DFT results

| crystal | space group | functional | mean nearest-neighbour (NN) distance of phosphorus for a coordination number of 4 [Å] | mean nearest-neighbour (NN) distance of arsenic for a coordination number of 4 [Å] |
|---|---|---|---|---|
| ordered InAs0.25P0.125Sb0.625 | Cm, monoclinic | r²SCAN | 2.627 | 2.692 |